When Sc2Y3S7 (C2/m) is calculated with r2SCAN meta-GGA, the wavelength (dip in reflectance) is 690 nm and the reflectance (dip in reflectance) is 14 %.

We ran r²SCAN+U on Mo2CoCsO8 (C2/m) and found that its formation energy is -1.85 eV/atom.